Simulation summary

Crystal; Symmetry; Functional; Result
VBi25O40; C2; r²SCAN; "average Bi Bader charge 1.88 e; average V Bader charge 2.22 e; average O Bader charge -1.23 e"
Sn2CuCa; Immm; r²SCAN; "average Ca Bader charge 1.39 e; average Cu Bader charge -0.47 e; average Sn Bader charge -0.46 e"